DFT results

parallel bilayer of Bi2Te3 in AbCaB AbCaB stacking, site order: bottom to top, uppercase = anion by DFT-LDA (remark: not checked against measurements) -> energy relative to AbCaB CaBcA stacking 78.16 meV per unit cell, interlayer spacing between the facing atomic planes 2.912 Å, interlayer shear mode of rigid layers 9.3 cm-1, interlayer breathing mode of rigid layers 20.6 cm-1